Formula & Case & Method & Remark & Result \\
\hline
gas-phase reaction SiMe3(NHEt) → SiMe3(NH2) + C2H4 & - & ωB97M-V//PBE0-D3(BJ) & not checked against measurements & ΔH$_{rxn}$ at 298 K 65.6 kJ/mol; Gibbs free energy change of the reaction at 298 K and 1 bar 19 kJ/mol; Gibbs free energy change of the reaction at 500 K and 1 bar -15 kJ/mol; Gibbs free energy change of the reaction at 700 K and 1 bar -49 kJ/mol \\
gas-phase reaction BH2F → BHF + H & - & PBE0-D3(BJ) & not checked against measurements & Δ$_{r}$H(298 K) 419.6 kJ/mol; ΔS$_{reaction}$ (T = 298 K, P = 1 bar) 120 J/(mol K) \\
gas-phase reaction Pb(OiPr)4 → PbH(OiPr)3 + Me2CO & - & ωB97M-V//PBE0-D3(BJ) & not checked against measurements & ΔH$_{rxn}$ at 298 K 38.1 kJ/mol; Gibbs free energy change of the reaction at 298 K and 1 bar -22 kJ/mol; Gibbs free energy change of the reaction at 500 K and 1 bar -65 kJ/mol; Gibbs free energy change of the reaction at 700 K and 1 bar -108 kJ/mol \\
gas-phase reaction MoCl5 + SiH(OSiH3)3 → Mo(Si(OSiH3)3)Cl4 + HCl & second reactant: a molecular model of a hydride; surface modeled: silica & PW6B95-D3(BJ)//ωB97X-D3(BJ) & not checked against measurements; the new group bends back onto the metal, which a surface may not allow & Δ$_{r}$H(298 K) 12.8 kJ/mol \\
the gas-phase protolysis AlCl3 + HCOOH → Al(HCOO)Cl2 + HCl & - & PW6B95-D3(BJ)//ωB97X-D3(BJ) & - & Δ$_{r}$H(298 K) -54.2 kJ/mol \\
gas-phase reaction RuCl3 + SiH4 → RuHCl2 + SiH3Cl & - & PBE0-D3(BJ) & not checked against measurements & ΔH$_{rxn}$ at 298 K -62.5 kJ/mol; entropy of reaction, ΔS$_{rxn}$ (T = 298 K, P = 1 bar) 12 J/(mol K) \\
the gas-phase oxidative addition Mo(CH2CHCH2)Cp(CO) + CH3OH → MoH(CH2CHCH2)(CH3O)Cp(CO) & - & PW6B95-D3(BJ)//ωB97X-D3(BJ) & the same calculation in ωB97M-V missed its lab check on transition metals' reaction enthalpies & Δ$_{r}$H(298 K) -50.7 kJ/mol \\
gas-phase reaction WOCl4 + HF → WOFCl3 + HCl & - & CCSD(T)//PBE0-D3(BJ) & - & ΔH$_{rxn}$ at 298 K -18.0 kJ/mol \\